According to AM05, Ba4SbAs3O14 (space group C2/m) (remark: doubtful: it includes the strain energy of another functional's geometry) has a ΔH_mix relative to Ba₂Sb₂O₇ (Imma) and Ba₂As₂O₇ (Imma) of -12.80 meV per atom.